With B3LYP-D4/C-PCM, we obtain for the third intermediate in the aqueous cleavage of the Si-O bond of Si(OH)F2-OSi(OH)3 (a cluster model of SiO2) by F⁻ with NH4⁺ (3 further explicit waters, etchant at 1 mol/L, its parts already together, associative path; at this point: adduct) a Si(central)–O(leaving) bond length of 2.011 Å.